DFT results

Task: estimate the HSE06 result for Ga substituting for As near the interface of Al2O3 with As-terminated GaAs(001) (9.4 Å into the GaAs from interface 2, the lower As-terminated (001) face of GaAs against Al2O3, at a site bonded to 4 Ga) (remark: one site in one model; one charge is only metastable; not converged with the cell's size; this method missed its lab check).
Answer: position of the vertical +1 → 0 level above the top of the valence band of GaAs 0.20 eV, E_rel (q: +1 → 0, after the vertical transition) 0.22 eV and ΔQ (+1/0) 2.9 amu^½ Å

Task: estimate the HSE06 result for a Ga-site vacancy close to the HfO2/GaAs(110) interface (5.0 Å into the GaAs from interface 2, lower (110) GaAs surface against HfO2, 4 As nearest neighbours) (remark: one site in one model; a metastable level; a broken-symmetry spin state; this method missed its lab check).
Answer: position of the vertical -1 → -2 level above the top of the valence band of GaAs 0.67 eV, E_rel (q: -1 → -2, after the vertical transition) 0.31 eV, position of the vertical -2 → -1 level above the top of the valence band of GaAs 0.15 eV, E_rel (q: -2 → -1, after the vertical transition) 0.21 eV and ΔQ (-1/-2) 4.0 amu^½ Å